Simulation summary

We ran DFT-LDA on TiNbO4 [Cmmm, No. 65] (remark: doubtful: it includes the strain energy of another functional's geometry) and found that its heat of formation is -3.12 eV/atom.
When GeSiCSn [P3m1, No. 156] is calculated with WC (remark: doubtful: it includes the strain energy of another functional's geometry), the heat of formation is 0.51 eV/atom.
When K2In2Fe2O7 [P-31m, No. 162] is calculated with PBE+U, the heat of formation is -1.85 eV/atom.
We ran DFT (PBE) on Pb2HfZrO6 [P4/mmm, No. 123] and found that its heat of formation is -2.51 eV/atom.
When Ta3Hf3C2N [P3] is calculated with SevenNet-l3i5 (machine-learned potential), the heat of formation is -0.76 eV/atom.
When GaAlO3 [R-3c] is calculated with DFT (PBE) (remark: doubtful: it includes the strain energy of another functional's geometry), the heat of formation is -2.28 eV/atom.
We ran SCAN on C14 Laves phase TiCr2 (remark: doubtful: it includes the strain energy of another functional's geometry) and found that its heat of formation is -0.09 eV/atom.
When CdZn5Te6 [Amm2] is calculated with SevenNet-0+D3(BJ) (machine-learned potential) (remark: doubtful: it relaxed to a cell whose proportions differ from the given one's by over 8%), the heat of formation is -0.13 eV/atom.
We ran DFT (PBE) on a sheet of SnNb2S6 (remark: doubtful: it includes the strain energy of another functional's geometry) and found that its heat of formation is -0.69 eV/atom.
We ran DFT (r2SCAN) on TaWMoP3 [Amm2, No. 38] and found that its heat of formation is -0.70 eV/atom.
We ran DFT (PBEsol) on HfGeO4 [P-421m] and found that its heat of formation is -2.63 eV/atom.
We ran DFT (PBE) on Lu2ScAlO6 [R-3] (R-3 order with 64% unlike pairs) (remark: doubtful: it includes the strain energy of another functional's geometry) and found that its heat of formation is -3.29 eV/atom.
We ran SCAN on Ag2AlBZrO6 [R3m, No. 160] and found that its heat of formation is -2.19 eV/atom.
When BaAl2ZrO6 [P4/mmm, No. 123] is calculated with DFT (PBE), the heat of formation is -2.87 eV/atom.
When Ba2NbRuO6 [Fm-3m, No. 225] is calculated with DFT (r2SCAN), the heat of formation is -2.67 eV/atom.
When Pt2GeSi [P21/m] is calculated with PET-OMat-S (machine-learned potential), the heat of formation is -0.57 eV/atom.
When EuRh8CoSi2 [I41/amd, No. 141] is calculated with PBE+U, the heat of formation is -0.34 eV/atom.
When SrPbO2 [Pma2, No. 28] is calculated with DFT (r2SCAN) (remark: doubtful: it includes the strain energy of another functional's geometry), the heat of formation is -2.14 eV/atom.
We ran DFT-LDA on Sn2S2SeTe [P3m1, No. 156] and found that its heat of formation is -0.35 eV/atom.
We ran DFT (PBEsol) on Cr2WHfN4 [P3m1, No. 156] (remark: doubtful) and found that its heat of formation is -0.79 eV/atom.
We ran DFT (PBE) on YW2Fe10 [Immm] and found that its heat of formation is -0.01 eV/atom.
We ran SCAN on NbWSe2Te2 [P-6m2, No. 187] (remark: doubtful: it includes the strain energy of another functional's geometry) and found that its heat of formation is -0.47 eV/atom.
We ran MACE-MPA-0 (machine-learned potential) on Pb2ZrSnO6 [Pmm2, No. 25] and found that its heat of formation is -2.07 eV/atom.
We ran DFT (PBEsol) on TaMoSe4 [P-6m2] (remark: doubtful: it includes the strain energy of another functional's geometry) and found that its heat of formation is -0.76 eV/atom.
When delafossite AgCrO2 [R-3m, No. 166] is calculated with DFT (PBE) (remark: not the ground state), the heat of formation is -1.33 eV/atom.
When Ru2GeSi [Pmn21, No. 31] is calculated with DFT (PBEsol), the heat of formation is -0.42 eV/atom.
When CoNi2 [Fm-3m] is calculated with SevenNet-0 (machine-learned potential), the heat of formation is 0.55 eV/atom.
We ran DFT-LDA on WReSTe3 [P3m1, No. 156] (remark: doubtful: it includes the strain energy of another functional's geometry) and found that its heat of formation is -0.08 eV/atom.
When Bi3ZnN [Pm-3m, No. 221] is calculated with PET-OMat-S (machine-learned potential), the heat of formation is 0.58 eV/atom.
When MgCdZn2O4 [P1] (P1 order with 73% unlike pairs) is calculated with SevenNet-l3i5 (machine-learned potential), the heat of formation is -1.61 eV/atom.
We ran DFT (r2SCAN) on Pb2ScTaO6 [Amm2, No. 38] (remark: doubtful: it includes the strain energy of another functional's geometry) and found that its heat of formation is -2.63 eV/atom.
When HfTiSi4 [Amm2, No. 38] is calculated with DFT (PBEsol), the heat of formation is -0.66 eV/atom.